Compound; Theory; Remark; Base-10 logarithm of the forward reaction rate constant in s⁻¹ at 200 °C; Base-10 logarithm of the forward reaction rate constant in s⁻¹ at 300 °C; Base-10 logarithm of the forward reaction rate constant in s⁻¹ at 400 °C; log₁₀(k_−1/s⁻¹), reverse step, per site with θ = 1 for each reacting adsorbate, T = 300 °C
reaction Al(C2H5)(Cp)* → Al(Cp)* + C2H5* on Al-terminated Al3Ta(110); harmonic transition-state theory on RPBE//rev-vdW-DF2; no saddle was found on the path; 11.4; 11.8; 12.0; 11.5